Computed values

cubic Mo (Im-3m), decohesion at a (100) layer of interstitial carbon atoms, 2.52 C per nm² or 1 per 4 primitive cells of the plane, neutral cell, cut between atomic planes 1.58 Å apart by r2SCAN (remark: not checked against measurements; r2SCAN probably overstates the clean faces' magnetism) → rigid ΔW_sep per C atom (doped minus pure crystal) -1.78 eV, peak tensile stress in unrelaxed cleavage 40.1 GPa, relative change in cohesive strength (peak traction) vs. the pure crystal -6.4 %